DFT results

The neutral sodium vacancy (V_Na) (site 2 of 2) in Na2Zn3Te4 (P-43m) (36-atom supercell, elemental reference states) was studied in DFT (PBE) (remark: doubtful: it includes the strain energy of another functional's geometry), where its ΔEf equals 0.75 eV.
Within DFT (LDA), the neutral phosphorus vacancy (V_P) in Y2PF3 (Cmmm) (24-atom supercell, elemental reference states) (remark: doubtful: it includes the strain energy of another functional's geometry) is found to have a ΔEf of 3.45 eV.
Within DFT (PBE), neutral nitrogen at an interstitial site (N_i) in rutile (TiO2) (24-atom cell, O-rich growth conditions) is found to have a ΔEf of 4.58 eV.
Within PET-MAD-S 1.6 (machine-learned potential), neutral carbon at an interstitial site (C_i) in ordered W0.25Mo0.75N (P-3m1) (32-atom supercell, elemental reference states) is found to have a ΔEf of 3.25 eV.